Formula	Symmetry	Method	Result
Y2Ru2Zn15	R-3m	r2SCAN	intraband plasma frequency 2.67 eV; vF,rms 4.15 ×10⁵ m/s; figure of merit ρ0λ 31.7 ×10⁻¹⁶ Ω m²; ωp,min 2.40 eV; plasma frequency along the direction where it is highest 3.15 eV; best-axis ρλ 24.2 ×10⁻¹⁶ Ω m²
C32H32N2O3	C2	r²SCAN+rVV10	m*h,b 7.4 m₀; hole effective mass at 20° from the c axis 28 m₀; valence-band hole effective mass at an angle of 20° to the reciprocal axis a* 33 m₀